Simulation summary

Task: estimate the PBE result for monoclinic HfIr3CoRh2As4 [#6].
Answer: density of states N(E) averaged over approximately E_F ± 0.4 eV 0.564 states/eV per atom and mixing energy relative to HfIr3Rh3As4 and HfIr3Co3As4 in the Amm2 structure 7.427 meV/atom

Task: estimate the HSE06 result for Te_Pb^× (next to 2 Se and 4 Te) in tetragonal Sn2Pb3Se4Te [#107] (supercell of 30 atoms) (remark: doubtful).
Answer: M_tot per cell 0.496 Bohr magnetons and largest atomic spin magnetic moment 0.096 Bohr magnetons